Calculated properties

| crystal | space group | case | functional | remark | result |
|---|---|---|---|---|---|
| Cs3ScF6 (tricesium hexafluoroscandate) | I4/m | - | DFT-r2SCAN | - | mean electronic relative permittivity 2.237; long-wavelength refractive index (mean over directions) 1.496; birefringence (extraordinary less ordinary index) 0.010 |
| ordered In0.2Al0.8Sb0.2As0.8 | Imm2 | (001) in-plane biaxial strain of +1.5% | AM05 | - | energy relative to the unstrained cell 3.211 meV/atom; mean in-plane stress, positive in tension 1.347 GPa |
| Zn4HgO5 | I4/m | - | AM05 | - | volume 11 Å³ per atom |
| CuGe4S2Se3 | R3m | - | DFT-HSE06 | - | volume 22 Å³ per atom |
| FeGa2Te4 | P-42m | under uniaxial strain of -2.4% in the [001] direction | WC | not the ground state | magnetic moment 0.6 μB per atom |
| Ba2SrSc | Pmmm | - | TM | - | density of states within about 0.2 eV of the Fermi level 1.461 states/eV per atom; mean Fermi velocity 2.139 10⁵ m/s |
| HfZrV2Ge2 | P4mm | - | PBEsol+DMFT | - | largest lasting moment of a d shell in the paramagnet 0.168 μB; largest instantaneous moment of a d shell 1.860 μB; mass enhancement of the quasiparticles 1.220 |
| RhNi3 | I4/mmm | on the lattice of CoNi3 | PET-OMat-S (machine-learned potential) | without LO-TO splitting | highest zone-center phonon 324 cm⁻¹ |
| ordered Ga0.75Al0.25P0.75Sb0.25 | Amm2 | - | DFT-HSE06 | - | calculated smallest direct gap 1.153 eV; hole mass (harmonic mean over directions) 0.191 m_e; shear modulus (Hill average) 48.30 GPa; Young's modulus (Hill average) 120.0 GPa; Poisson's ratio (Hill average) 0.242; Vickers hardness (empirical estimate) 7.293 GPa |
| ordered CrSn1.5Ge0.5 | Amm2 | - | DFT-PBEsol | doubtful: it relaxed to a cell whose proportions differ from the given one's by over 8% | volume 17 Å³ per atom |
| InBN2 | P-4m2 | external pressure of 4.5 GPa | DFT-HSE06 | - | calculated band gap 2.1 eV |
| RbPBr6 | C2/m | (001) in-plane biaxial strain of -1.5% | MS1 | - | energy relative to the unstrained cell 0.781 meV/atom; mean in-plane stress, positive in tension -0.173 GPa |